At the r²SCAN level, the (010) surface plane of CrPdAs (chromium palladium arsenide) [Pnma] (film 3.8 angstroms in thickness) shows an average distance from each atom to its closest neighbor of 2.504 Å, an extent of the slab's atomic coordinates along the surface normal of 2.136 Å and a shortest interatomic distance of 2.482 Å. According to HSE06+D3, a freestanding sheet of Si<sub>2</sub>Te<sub>2</sub>I [P-1] (2-layer) has an average distance from each atom to its closest neighbor of 2.434 Å, a thickness excluding van der Waals radii of 13.17 Å and an average spacing between neighboring layers of 7.839 Å.